B2GP-PLYP-D3(BJ)//ωB97X-D3(BJ) predicts that the gas-phase dissociative electron attachment e⁻ + InMe(NHMe) → In(NHMe) + CH3⁻ (remark: not checked against measurements) has a thermochemical threshold at 0 K of 0.77 eV.
ωB97M-V//ωB97X-D3(BJ) gives the gas-phase dissociative ionization e⁻ + Ti(MeCp)F3 → TiF3⁺ + MeCp + 2 e⁻ (remark: not checked against measurements) a thermochemical threshold at 0 K of 12.47 eV.
PBE0-D3(BJ)//ωB97X-D3(BJ) gives the gas-phase dissociative electron attachment e⁻ + CoH(CO) → CoH⁻ + CO (remark: not checked against measurements; a ground state's spin is unsure) a thermochemical threshold at 0 K of 0.93 eV.
B2GP-PLYP-D3(BJ)//ωB97X-D3(BJ) predicts that the gas-phase ion-pair formation e⁻ + W(CO)5(NCMe) → W(CO)4(NCMe)⁻ + CO⁺ + e⁻ (NCMe: acetonitrile) (remark: not checked against measurements) has a thermochemical threshold at 0 K of 14.69 eV.
PBE0-D3(BJ)//ωB97X-D3(BJ) predicts that the electron-induced dipolar dissociation of gaseous CHF=CF into F⁻ and C<sub>2</sub>HF⁺ (parent molecule: 1,2-difluorovinyl radical) (remark: not checked against measurements) has a thermochemical threshold at 0 K of 10.29 eV.
CCSD(T)//ωB97X-D3(BJ) predicts that H atom loss on electron ionization of gaseous AsH(CF<sub>3</sub>) leaving a rearranged As(CF<sub>3</sub>)⁺ cation and 2 free electrons (remark: not checked against measurements) has a thermochemical threshold at 0 K of 11.63 eV.
B2GP-PLYP-D3(BJ)//ωB97X-D3(BJ) gives electron-impact cracking of ZrClBr<sub>2</sub> gas to ZrBr<sub>2</sub>⁺ + Cl + 2e⁻ (remark: not checked against measurements) a thermochemical threshold at 0 K of 12.38 eV.
r2SCAN-D4//ωB97X-D3(BJ) predicts that the gas-phase dissociative ionization e⁻ + As(SiH3) → As + SiH3⁺ + 2 e⁻ (remark: not checked against measurements) has a thermochemical threshold at 0 K of 10.78 eV.
PBE0-D3(BJ)//ωB97X-D3(BJ) predicts that the gas-phase dissociative ionization e⁻ + IrCp(CO)(PF3) → Ir(CO)(PF3)⁺ + Cp + 2 e⁻ (remark: not checked against measurements) has a thermochemical threshold at 0 K of 12.40 eV.
r2SCAN-D4//ωB97X-D3(BJ) predicts that the gas-phase dissociative electron attachment e⁻ + CF3C≡CF → CF3⁻ + C2F (parent molecule: tetrafluoropropyne) (remark: not checked against measurements) has a thermochemical threshold at 0 K of 3.55 eV.
r2SCAN-D4//ωB97X-D3(BJ) gives the gas-phase dissociative electron attachment e⁻ + AsCl3 → AsCl2 + Cl⁻ (remark: not checked against measurements) a thermochemical threshold at 0 K of -0.40 eV.
r2SCAN-D4//ωB97X-D3(BJ) gives the gas-phase dissociative ionization e⁻ + SeO(OH)2 → SeO(OH)⁺ + OH + 2 e⁻ (remark: not checked against measurements) a thermochemical threshold at 0 K of 11.81 eV.
B2GP-PLYP-D3(BJ)//ωB97X-D3(BJ) gives the gas-phase electron-impact dissociative ionization Ni(CO)<sub>4</sub> + e⁻ → CO⁺ + Ni(CO)<sub>3</sub> + 2e⁻ (remark: not checked against measurements) a thermochemical threshold at 0 K of 15.69 eV.
CCSD(T)//ωB97X-D3(BJ) gives the gas-phase ion-pair formation e⁻ + GeH2(OMe)2 → GeH2(OMe)⁻ + OCH3⁺ (rearranged) + e⁻ (remark: not checked against measurements) a thermochemical threshold at 0 K of 9.32 eV.
B2GP-PLYP-D3(BJ)//ωB97X-D3(BJ) gives the gas-phase dissociative electron attachment e⁻ + SiF3(NMe2) → SiF3 + NMe2⁻ (remark: not checked against measurements) a thermochemical threshold at 0 K of 4.04 eV.
CCSD(T)//ωB97X-D3(BJ) predicts that the gas-phase dissociative ionization e⁻ + NiHF → NiH + F⁺ + 2 e⁻ (remark: not checked against measurements) has a thermochemical threshold at 0 K of 21.71 eV.
ωB97M-V//ωB97X-D3(BJ) predicts that the gas-phase dissociative ionization e⁻ + SiH(OMe) → Si(OMe) + H⁺ + 2 e⁻ (remark: not checked against measurements) has a thermochemical threshold at 0 K of 16.67 eV.
CCSD(T)//ωB97X-D3(BJ) gives gas-phase negative ion formation via e⁻ + TeOF → TeF + O⁻ (remark: not checked against measurements) a thermochemical threshold at 0 K of 2.54 eV.
r2SCAN-D4//ωB97X-D3(BJ) predicts that the gas-phase EI fragmentation B<sub>2</sub>(OH)<sub>4</sub> + e⁻ → [B(OH)<sub>2</sub>]⁺ + B(OH)<sub>2</sub> + 2e⁻ (parent molecule: tetrahydroxydiboron) (remark: not checked against measurements) has a thermochemical threshold at 0 K of 10.93 eV.
ωB97M-V//ωB97X-D3(BJ) predicts that the gas-phase ion-pair formation e⁻ + Zr(NMe2)(OH)3 → Zr(OH)3⁺ + NMe2⁻ + e⁻ (remark: not checked against measurements) has a thermochemical threshold at 0 K of 9.50 eV.
B2GP-PLYP-D3(BJ)//ωB97X-D3(BJ) predicts that the gas-phase dissociative electron attachment e⁻ + ZrEtCl2 → ZrEtCl⁻ + Cl (remark: not checked against measurements; spin-contaminated) has a thermochemical threshold at 0 K of 4.65 eV.
r2SCAN-D4//ωB97X-D3(BJ) gives the gas-phase dissociative electron attachment e⁻ + MoCl3(OMe) → MoCl3 + OCH3⁻ (remark: not checked against measurements) a thermochemical threshold at 0 K of 1.93 eV.
PBE0-D3(BJ)//ωB97X-D3(BJ) predicts that the gas-phase dissociative ionization e⁻ + InBr3(thf) → InBr3 + THF⁺ + 2 e⁻ (thf: tetrahydrofuran) (remark: not checked against measurements) has a thermochemical threshold at 0 K of 10.09 eV.
PBE0-D3(BJ)//ωB97X-D3(BJ) gives dissociative electron capture by gaseous BBr<sub>3</sub>(CO) to form the BBr<sub>3</sub>⁻ anion and neutral CO (remark: not checked against measurements) a thermochemical threshold at 0 K of -0.70 eV.